Computed values

formula	space group	method	remark	result
Cs2Na2Tc2O3(PO4)2	P-1	HSE	-	maximum on-site magnetic moment 1.52 Bohr magnetons; saturation magnetic polarisation J_s 0.00 T; lowest energy among non-FM spin configurations, referenced to FM -182 meV per magnetic atom
Mn2VF6	P42/mnm	r2SCAN+U	-	maximum on-site magnetic moment 4.26 Bohr magnetons; saturation magnetic polarisation J_s 0.00 T; lowest energy among non-FM spin configurations, referenced to FM -12 meV per magnetic atom
Co4Ge	I4/m	r²SCAN	-	maximum on-site magnetic moment 1.84 Bohr magnetons; saturation magnetic polarisation J_s 1.42 T; absolute DOS spin polarization at E_F 62 %; lowest energy among non-FM spin configurations, referenced to FM 120 meV per magnetic atom
NiPdF4	P2/c	r2SCAN+U	-	maximum on-site magnetic moment 1.72 Bohr magnetons; saturation magnetic polarisation J_s 0.00 T; lowest energy among non-FM spin configurations, referenced to FM -46 meV per magnetic atom
Co7Ge	C2/m	r²SCAN	-	maximum on-site magnetic moment 1.96 Bohr magnetons; saturation magnetic polarisation J_s 1.66 T; absolute DOS spin polarization at E_F 67 %; lowest energy among non-FM spin configurations, referenced to FM 123 meV per magnetic atom
LiFeSeS	Pna21	r2SCAN+rVV10	-	maximum on-site magnetic moment 3.43 Bohr magnetons; saturation magnetic polarisation J_s 0.00 T; lowest energy among non-FM spin configurations, referenced to FM -470 meV per magnetic atom
Au2RuMoO6	C2	r²SCAN	-	maximum on-site magnetic moment 1.05 Bohr magnetons; saturation magnetic polarisation J_s 0.00 T; lowest energy among non-FM spin configurations, referenced to FM -29 meV per magnetic atom
MgZn2CoTe4	I-42m	r²SCAN	-	maximum on-site magnetic moment 2.35 Bohr magnetons; saturation magnetic polarisation J_s 0.00 T; lowest energy among non-FM spin configurations, referenced to FM -18 meV per magnetic atom
HfVFeC	I4mm	r²SCAN	-	maximum on-site magnetic moment 2.16 Bohr magnetons; saturation magnetic polarisation J_s 0.15 T; absolute DOS spin polarization at E_F 22 %
MnFeIn2O6	P31m	r2SCAN+U	the magnetic order is undecided	maximum on-site magnetic moment 3.91 Bohr magnetons; saturation magnetic polarisation J_s 0.03 T; lowest energy among non-FM spin configurations, referenced to FM -92.6 meV per magnetic atom
Mg2CoO4	P4122	HSE	-	maximum on-site magnetic moment 0.98 Bohr magnetons; saturation magnetic polarisation J_s 0.00 T; lowest energy among non-FM spin configurations, referenced to FM -4 meV per magnetic atom
MgCoO2	P3m1	r2SCAN+U	-	maximum on-site magnetic moment 2.47 Bohr magnetons; saturation magnetic polarisation J_s 0.00 T; lowest energy among non-FM spin configurations, referenced to FM -45 meV per magnetic atom